1. tetragonal BSbO4 (I41/amd, no. 141): SevenNet-l3i5 (machine-learned potential) bulk modulus B0 182 GPa
2. tetragonal K2TaNbSe6 (P4/mmm, no. 123): SevenNet-l3i5 (machine-learned potential) bulk modulus B0 60 GPa
3. tetragonal BaPd2Bi2 (P4/mmm, no. 123): PBEsol bulk modulus B0 59 GPa
4. cubic Ag3Sn (Pm-3m, no. 221): PBEsol bulk modulus B0 100 GPa
5. bcc elemental iron: PBE bulk modulus B0 194 GPa; vs observed: bulk modulus 168 GPa (α, 300 K)
6. NiAs-type aluminium arsenide: LDA bulk modulus B0 93 GPa; vs observed: bulk modulus 73 GPa (NiAs type, high-pressure phase, extrapolated to zero pressure, EDXD)
7. Pb4SSe2Te (Pmmm): LDA bulk modulus B0 58 GPa
8. Sr2AlNbO6 (P4/mmm): SevenNet-l3i5 (machine-learned potential) bulk modulus B0 162 GPa
9. tetragonal Cd5S2Se2Te (I-4m2, no. 119): PET-OMat-S (machine-learned potential) bulk modulus B0 45 GPa
10. ZrTi2N3 (P2/m): PET-OMAD-S (machine-learned potential) bulk modulus B0 260 GPa
11. orthorhombic Ta2WAl9 (Fmmm, no. 69): MACE-MPA-0 (machine-learned potential) bulk modulus B0 161 GPa
12. cubic TlCl (thallium monochloride) (Fm-3m, no. 225): PBEsol bulk modulus B0 24 GPa; vs observed: TlCl (Pm-3m): bulk modulus 23.6 GPa
13. AlInGa2O6 (R3): MACE-MPA-0 (machine-learned potential) bulk modulus B0 186 GPa
14. trigonal HgZn3S3Se (P3m1, no. 156): PET-OMat-S+D3(BJ) (machine-learned potential) bulk modulus B0 66 GPa
15. trigonal CdS (cadmium monosulfide) (P3221, no. 154), on the lattice of HgS: PET-MAD-S 1.6+D3(BJ) (machine-learned potential) bulk modulus B0 47 GPa; vs observed: unstrained CdS (P63mc): bulk modulus 61.5 GPa
16. orthorhombic InAlAsSb (Pmm2, no. 25): PBE bulk modulus B0 48 GPa